Computed values

| crystal | space group | system | method | remark | surface energy [J/m²] | experiment |
|---|---|---|---|---|---|---|
| NbTiSi₂(010) surface | No. 65 | 4.5 Å thick film | LDA | doubtful: it includes the strain energy of another functional's geometry | 1.4 | - |
| ordered Hf₀.₅Zr₀.₅Se₂(11-20) surface | No. 166 | 5.0 Å thick film | PET-OMat-S (machine-learned potential) | - | -0.2 | - |
| rhombohedral Sb(0001) surface | No. 166 | 11.1 Å thick film | PBE | - | 0.2 | - |
| 2H-ZnSe(10-10) surface | - | 6.9 Å thick film | PET-OMat-S (machine-learned potential) | - | 0.3 | ZnSe (F-43m): surface energy = 0.6 J/m² ((110) face, fracture energy, fracture experiments) |
| ordered Mg₀.₅Zn₀.₅Te(11-20) surface | No. 156 | 6.7 Å thick film | PET-OMAD-S+D3(BJ) (machine-learned potential) | - | 0.5 | - |
| CuAuZr₂Hf₂(100) surface | No. 12 | 5.6 Å thick film | PBEsol | - | 2.5 | - |
| CsCl-type MnNi(110) surface | - | 6.1 Å thick film | PBE | doubtful: it includes the strain energy of another functional's geometry | 1.7 | - |
| ordered Mg₀.₇₅Zn₀.₂₅O(11-20) surface | No. 156 | 6.4 Å thick film | LDA | - | 1.5 | - |